* SrTaZn4Sb4 in P2/m: DFT (PBEsol) mean distance d<sub>avg</sub> of the 12 nearest atoms from the Ta site 3.314 Å
* Ta<sub>2</sub>Nb<sub>2</sub>Si<sub>3</sub>Ge in Pm, No. 6: DFT (PBEsol) mean distance d<sub>avg</sub> of the 12 nearest atoms from the Ta site 2.855 Å